First-principles data

[DFT (PBEsol)] orthorhombic FeCo (Pmm2, No. 25), -1% (001) biaxial strain: total magnetic moment per atom = 2.11 μ_B/atom [lab value: unstrained FeCo (Pm-3m): saturation moment per atom = 2.5 μB (0 K)]
[DFT (PBE)] ZrTaCoSi2 (I-4m2), -3% biaxial strain in the (001) plane, other dimensions held: total magnetic moment per atom = 0.32 μ_B/atom